r²SCAN run on amorphous InGaZnO4, O atom (bonded to 3 In and 1 Ga; 3.37 Å from the defect) at an O vacancy holding two H (charge +2; as one H on metal and a hydroxyl; the missing O was bonded to 1 In and 2 Ga; nearest metals Ga at 1.9 Å, Ga at 2.1 Å, In at 2.3 Å, Zn at 2.9 Å and Zn at 3.1 Å) (remark: such values missed their lab check; a learned potential made the glass; includes a lasting rearrangement of the glass) finished: ¹⁷O quadrupole coupling C_Q (eQV_zz/h) = 2.39 MHz, quadrupolar asymmetry parameter ηQ = 0.27